Computed values

Task: estimate the r2SCAN+rVV10 result for triclinic potassium neptunium tin chloride (KNpSn$_2$Cl$_8$) (P$\bar{1}$, No. 2).
Answer: energy above hull 78 meV/atom, cohesive energy 3.71 eV/atom, density 3.61 g/cm³ and formation energy with spin-orbit coupling -1.751 eV/atom

Task: estimate the r2SCAN result for tetragonal Zr-Rh-Cu compound Zr$_3$RhCu$_2$ (P4/mmm, No. 123).
Answer: calculated band gap 0.0 eV

Q: What does r2SCAN give for BaMnCoP2 (I-4m2)?
A: The formation energy is -0.9 eV per atom.

Q: What does r2SCAN+rVV10 give for monoclinic yttrium tin bismuth telluride (Y$_6$Sn$_2$BiTe$_3$) (C2/m, No. 12)?
A: The interband ε2 (0.5 eV) is 0.57, the interband ε2 (0.75 eV) is 2.1, the interband ε2 (1 eV) is 7.4, the interband ε2 (1.25 eV) is 10, the interband ε2 (1.5 eV) is 12 and the interband ε2 (2 eV) is 11.

Q: What does r2SCAN+rVV10 give for triclinic copper plutonium chloride (Cu$_2$PuCl$_8$) (P$\bar{1}$, No. 2)?
A: The calculated band gap is 0.7 eV.

Task: estimate the r2SCAN+rVV10 result for rhombohedral Y$_8$SiTe$_3$S$_3$ (R$\bar{3}$m, No. 166).
Answer: reflectance (450 nm) 28 %, reflectance (550 nm) 35 %, reflectance (633 nm) 40 % and reflectance (650 nm) 41 %

Task: estimate the r2SCAN result for tetragonal Cr-Pd-Cu compound Cr$_3$Pd$_{12}$Cu (P4/mmm, No. 123).
Answer: mean Bader charge (Cr) 1.03 e, mean Bader charge (Pd) -0.28 e and mean Bader charge (Cu) 0.30 e

Task: estimate the r2SCAN+rVV10 result for CdGa2Br6 (C2/c).
Answer: field gradient Vzz (Cd) -10.4 ×10²¹ V/m², field gradient's asymmetry (Cd) 0.32, field gradient Vzz (Ga) -10.5 ×10²¹ V/m², field gradient's asymmetry (Ga) 0.52, quadrupole coupling size (Ga) 43.4 MHz and highest NQR line (Ga) 22.7 MHz

Task: estimate the r2SCAN result for tetragonal Ba-Sr-Zn compound Ba$_2$SrZn$_3$ (P4/mmm, No. 123).
Answer: plasma frequency 4.37 eV, rms Fermi velocity 5.99 ×10⁵ m/s, resistivity times mean free path 16.1 ×10⁻¹⁶ Ω m², lowest plasma frequency 4.02 eV, highest plasma frequency 4.54 eV and resistivity times mean free path along best axis 14.4 ×10⁻¹⁶ Ω m²

Q: What does r2SCAN+rVV10 give for rhombohedral rubidium neptunium oxide (Rb$_{12}$NpO$_7$) (R$\bar{3}$, No. 148)?
A: The electrons outside the atoms per formula unit is 0.44.

Q: What does r2SCAN give for the Mössbauer hyperfine parameters of 119Sn in monoclinic Sr-Pt-In-Sn compound Sr$_2$Pt$_2$In$_3$Sn (Cm, No. 8)?
A: The isomer shift against CaSnO3 or SnO2 (Sn) is 1.90 mm/s, the quadrupole splitting (Sn) is -0.96 mm/s, the field gradient Vzz (Sn) is 11.4 ×10²¹ V/m² and the field gradient's asymmetry (Sn) is 0.28.

Task: estimate the r2SCAN result for tetragonal Pd-Zn compound PdZn$_3$ (I4/mmm, No. 139).
Answer: mean Bader basin volume (Pd) 17.6 Å³ and mean Bader basin volume (Zn) 12.6 Å³